Computed values

| compound | symmetry | experiment | functional | remark | result |
|---|---|---|---|---|---|
| Fd-3m MgAl2O4(110) contacted by P4/mmm FePt(001) | - | - | r2SCAN+rVV10 with HSE06 band edges | this method failed a lab check: a barrier's change between two metals on one substrate | electron injection barrier 2.69 eV; hole injection barrier 4.58 eV |
| Ta4MgN3 | P63/mmc | - | DFT (r2SCAN) | - | formation energy per atom -0.96 eV per atom |
| F-43m ZnS(110)/I-42m Cu2ZnGeS4(001) heterojunction, coincidence cell 3 | - | - | r2SCAN+rVV10 with HSE06 band edges | - | valence band offset Ev(ZnS) − Ev(Cu2ZnGeS4) -1.44 eV; conduction band offset Ec(ZnS) − Ec(Cu2ZnGeS4) 0.303 eV |
| film of Fm-3m LaBi(100) on P-3m1 BaMg2Sb2(10-11) | - | - | r2SCAN+rVV10 | - | closest atomic contact across the interface 2.91 Å; interface dipole potential step ΔV 0.333 eV |
| I4/mmm Ca4As2O(001)/Fd-3m Ge(100) heterojunction | - | - | r2SCAN+rVV10 with HSE06 band edges | - | valence band offset Ev(Ca4As2O) − Ev(Ge) -0.976 eV; conduction band offset Ec(Ca4As2O) − Ec(Ge) 0.212 eV |
| RuLaSi | P4/nmm | - | DFT (r2SCAN) | - | calculated band-gap energy 0.00 eV |
| Fm-3m CaSe(100)/P-4m2 AlInP2(100) [zincblende (110)] heterojunction, coincidence cell 2 | - | - | r2SCAN+rVV10 with HSE06 band edges | - | valence band offset Ev(CaSe) − Ev(AlInP2) -0.593 eV; conduction band offset Ec(CaSe) − Ec(AlInP2) 0.0667 eV |
| R-3m BaNiF6(11-20) on R-3m SrNiF6(11-20) | - | - | r2SCAN+rVV10 | - | work of separation W_sep 0.802 J m-2; closest atomic contact across the interface 2.68 Å; interface dipole potential step ΔV -0.262 eV |
| Al3PtNd | I4mm | - | DFT-PBEsol | - | shear modulus 47 GPa; E-modulus 123 GPa |
| a-Zr0.6Ca0.4O0.97N0.42/4H-SiC interface | - | - | DFT (r2SCAN) | a learned potential made the glass | gate insulator density ρ_ins 4.33 g cm⁻³; insulator ε∞ 4.60 |
| Fm-3m RbF(100)/Pbca PdS2(001) heterojunction | - | - | r2SCAN+rVV10 with HSE06 band edges | - | valence band offset Ev(RbF) − Ev(PdS2) -2.25 eV; conduction band offset Ec(RbF) − Ec(PdS2) 4.58 eV |
| film of P-3m1 SnS2(0001) on I-42d AgAlTe2(101) | - | - | r2SCAN+rVV10 | - | work of separation W_sep 0.173 J m-2; closest atomic contact across the interface 3.50 Å; interface dipole potential step ΔV 0.137 eV |
| film of Fm-3m NaF(100) on P63mc MgTe(10-10) | - | - | r2SCAN+rVV10 | - | work of separation W_sep 0.397 J m-2; closest atomic contact across the interface 1.96 Å; interface dipole potential step ΔV -2.93 eV |
| Fm-3m SrF2(110)/Fd-3m ZnCr2O4(110) heterojunction | - | - | r2SCAN+rVV10 with HSE06 band edges | - | valence band offset Ev(SrF2) − Ev(ZnCr2O4) -3.82 eV; conduction band offset Ec(SrF2) − Ec(ZnCr2O4) 0.994 eV |
| Zr5Te4(210) slab | I4/m | - | DFT (r2SCAN) | - | work function Φ 3.51 eV |
| interface of GaAs1−xSbx (x = 0.625) with AlAs (substrate: In0.17Ga0.83As(110)) | - | - | HSE06 + SOC | - | conduction band offset Ec(AlAs) − Ec(GaAs0.375Sb0.625) 0.0605 eV; valence band offset Ev(GaAs0.375Sb0.625) − Ev(AlAs) 1.32 eV; calculated band gap Eg of GaAs0.375Sb0.625 0.574 eV; calculated band gap Eg of AlAs 1.95 eV |
| Pnnm Zr2Se(100) on Fm-3m CaO(100) | - | - | r2SCAN+rVV10 | - | closest atomic contact across the interface 2.03 Å; interface dipole potential step ΔV 1.90 eV |
| P-3m1 ZrSe2(0001) on P-3m1 SnSe2(0001) | - | - | r2SCAN+rVV10 | - | work of separation W_sep 0.306 J m-2; closest atomic contact across the interface 3.76 Å; interface dipole potential step ΔV -0.0374 eV |
| hafnium monosilicide | I41/amd | HfSi (FeB type, Pnma): density = 10.27 g/cm³ | DFT (r2SCAN) | - | calculated density 10.16 g cm⁻³; energy above the lowest-energy combination of other phases 11 meV per atom; cohesive energy per atom 6.36 eV per atom; D(EF) 0.26 per eV per atom |
| interface of GaAs1−xSbx (x = 0.9375) with InxAl1−xAs (x = 0.5625) (substrate: In0.5Ga0.5As(001)) | - | - | HSE06 + SOC | - | conduction band offset Ec(In0.5625Al0.4375As) − Ec(GaAs0.0625Sb0.9375) -0.422 eV; valence band offset Ev(GaAs0.0625Sb0.9375) − Ev(In0.5625Al0.4375As) 1.05 eV; calculated band gap Eg of GaAs0.0625Sb0.9375 0.672 eV; calculated band gap Eg of In0.5625Al0.4375As 1.30 eV |
| film of C2/c LaNbO4(010) on P42/mnm TiO2(100) | - | - | r2SCAN+rVV10 | - | work of separation W_sep 0.614 J m-2; closest atomic contact across the interface 1.95 Å; interface dipole potential step ΔV -0.822 eV |
| film of Fm-3m BaF2(111) on P63/m Si3N4(10-10) | - | - | r2SCAN+rVV10 | - | work of separation W_sep 1.41 J m-2; closest atomic contact across the interface 1.66 Å; interface dipole potential step ΔV -1.28 eV |
| Ag/Ni interface | - | - | DFT (r2SCAN) | - | interfacial energy 0.828 J m-2; ideal work of separation 2.21 J m-2 |
| Fm-3m KCl(110)/F-43m AlSb(110) heterojunction, coincidence cell 2 | - | - | r2SCAN+rVV10 with HSE06 band edges | - | valence band offset Ev(KCl) − Ev(AlSb) -4.61 eV; conduction band offset Ec(KCl) − Ec(AlSb) 0.428 eV |